Crystal, Symmetry, Case, Theory, Remark, Ordinary weak-field Hall coefficient at 295 K (negative if electron-like) (field along a) [×10⁻¹⁰ m³/C], Ordinary weak-field Hall coefficient at 295 K (negative if electron-like) (field along c) [×10⁻¹⁰ m³/C], Ordinary weak-field Hall coefficient at 295 K (negative if electron-like) (averaged over directions) [×10⁻¹⁰ m³/C]
Ba2N, R-3m, r²SCAN geometry, HSE06 + Boltzmann transport with a constant relaxation time, "the same calculation in r2SCAN missed its lab check on Hall coefficients for a constant mean free path; without dispersion, so weakly bound layers or chains may lie too far apart; so anisotropic that a polycrystal's value can lie far from the mean; numerically unsure, as it hardly conducts in one direction", -19.9, -6.87, -15.6